Computed values

[DFT (LDA)] NbSnTeS2Se (Cm) (remark: doubtful: it includes the strain energy of another functional's geometry): formation energy referenced to the Pm phases of NbSnS3Se and NbSnTe3Se = 30.97 meV atom⁻¹